germanium(II) sulfide (GeS) [No. 83] / r2SCAN+rVV10 / ⟨V$_{Bader}$⟩(Ge) 21.2 Å3 / ⟨V$_{Bader}$⟩(S) 27.3 Å3
Ba$_{2}$SrAl [No. 123] / r2SCAN / Sr quadrupolar coupling magnitude 14.6 MHz / maximum strontium nuclear quadrupole resonance (NQR) frequency 2.43 MHz / V$_{zz}$ at the Al nucleus -0.48 ×10²¹ V/m² / asymmetry parameter η of the Al EFG tensor 0.00 / Al quadrupolar coupling magnitude 1.69 MHz / maximum aluminum nuclear quadrupole resonance (NQR) frequency 0.506 MHz
Li$_{7}$TaO$_{6}$ [No. 146] / r2SCAN / B/G ratio 1.61 / longitudinal sound velocity 6.69 km/s / transverse wave speed c$_{T}$ 3.90 km/s / average sound velocity 4.33 km/s / Debye temperature (Θ$_{D}$) 616 K / κ$_{min}$ 1.8 W/mK
LiTlInI$_{3}$ [No. 11] / r2SCAN+rVV10 / E$_{form}$ -0.82 eV per atom
Zr$_{4}$InGeN$_{2}$ [No. 187] / r2SCAN / g(E$_{F}$) 0.41 per eV per atom
RbTeS$_{3}$ [No. 2] / r2SCAN+rVV10 / calculated dE_g^dir/d ln V 2.42 eV / K 12.1 GPa
ZrRh$_{4}$Al$_{3}$ [No. 166] / r2SCAN / Rh–Al nearest-neighbor distance 2.54 Å / Zr–Rh nearest-neighbor distance 2.70 Å
Sr$_{2}$GaBiSb [No. 59] / HSE06 / calculated E$_{g}$ 0.00 eV
CsTlTiCl6 [P312] / r2SCAN+rVV10 / E_above_hull 112 meV per atom / E$_{coh}$ 3.61 eV per atom / crystallographic density D$_{x}$ 3.18 g/cc / energy of formation including the spin-orbit interaction -1.823 eV per atom
La$_{6}$Rh$_{2}$In [No. 12] / r2SCAN / ⟨V$_{Bader}$⟩(La) 27.7 Å3 / ⟨V$_{Bader}$⟩(Rh) 27.4 Å3 / ⟨V$_{Bader}$⟩(In) 46.3 Å3
ScZn$_{11}$Ge [No. 12] / r2SCAN / Ge quadrupolar coupling magnitude 10.1 MHz / maximum germanium nuclear quadrupole resonance (NQR) frequency 1.65 MHz
Mg3CoAl3Si2 [P-62m] / r2SCAN / unscreened free-electron (Drude) plasma energy 4.72 eV / smallest principal Drude plasma energy ħω_p 2.90 eV / lowest volume plasmon energy E$_{p}$ 16.07 eV / total solar absorptance of an opaque surface 41 % / visible light transmission (VLT) through a 10 nm film 13 % / width of the hyperbolic region 0.31 eV
BaMg$_{3}$Sn$_{3}$ [No. 11] / r2SCAN / V$_{zz}$ at the Ba nucleus 1.10 ×10²¹ V/m² / asymmetry parameter η of the Ba EFG tensor 0.80 / Ba quadrupolar coupling magnitude 6.30 MHz / maximum barium nuclear quadrupole resonance (NQR) frequency 3.47 MHz
CuScS$_{2}$ [No. 12] / r2SCAN / Sc quadrupolar coupling magnitude 2.29 MHz / maximum scandium nuclear quadrupole resonance (NQR) frequency 0.468 MHz
La$_{3}$Mg$_{2}$Pd$_{3}$In [No. 38] / r2SCAN / atomic volume 24.1 Å^3/atom
FePdPt$_{2}$ [No. 160] / r2SCAN / unscreened free-electron (Drude) plasma energy 6.51 eV / smallest principal Drude plasma energy ħω_p 4.03 eV / Q$_{LSP}$ (−ε′/ε″) at 633 nm 0.53 / total solar absorptance of an opaque surface 29 % / visible light transmission (VLT) through a 10 nm film 20 % / width of the hyperbolic region 0.00 eV